PBiO5 (C2/c) by r2SCAN meta-GGA → mass density 5.535 g cm⁻³, average nearest-neighbor distance 1.681 Å, a-axis length 7.054 Å, lattice parameter b 8.320 Å, unit-cell parameter c 7.335 Å, conventional-cell β 116.9 °
WC-type MoN (#187), +2.25% shear, axes [1-100] and [11-20] by r2SCAN meta-GGA (remark: without LO-TO splitting) → ω_max(Γ) 508 cm⁻¹
RhAsSe (#198), at 10 gigapascals by r2SCAN meta-GGA → minimum optical phonon frequency ω_min at the Γ point (imaginary modes negative) 134.3 cm⁻¹, orientationally averaged electronic relative permittivity εr,∞ 17.64, polarization-averaged long-wavelength refractive index 4.200, birefringence n∥ − n⊥ relative to the optic axis 0.000
PbCd2S2Se (#1) by DFT (PBEsol) → harmonic average of the effective mass of holes over crystal directions 0.371 mₑ, Voigt–Reuss–Hill shear modulus 22.15 GPa, E_Hill 54.18 GPa, polycrystalline Poisson's ratio ν (Hill average) 0.223, polycrystalline longitudinal sound velocity 2.999 km/s
Ge5Sn3 (#160) by r2SCAN meta-GGA (remark: without LO-TO splitting) → ω_max(Γ) 260 cm⁻¹
NaH3N3C3O3Cl (#160), -2.25% isotropic strain within the (0001) plane by r²SCAN+D4 (remark: without LO-TO splitting) → ω_max(Γ) 3274 cm⁻¹
Ni3PdSi8 (Pm-3m) by OFR2 → heat of formation -0.30 eV per atom
ScLuSe2 (#160) by r²SCAN+SOC → average DOS within approximately ±0.2 eV of the Fermi level 0.320 states/eV per atom, average electron speed at the Fermi level 3.060 10⁵ m/s